Calculated properties

At the TASK level, In_Hf point defect close to the interface of amorphous HfO2 on amorphous In3GaZn2O8 (layer: amorphous HfO2, distance from interface 2: 0.7 Å, bonded atoms: 8 O) (remark: one site in one model; shallow levels aren't counted) shows a stable charge across the gap of amorphous In3GaZn2O8 of -1 e. At the TASK level, In_Al point defect close to the interface of amorphous Al2O3 on amorphous In3GaZn2O8 (layer: amorphous Al2O3, distance from interface 1: 2.3 Å, bonded atoms: 4 O) (remark: one site in one model; shallow levels aren't counted) shows a stable charge across the gap of amorphous In3GaZn2O8 of 0.00 e.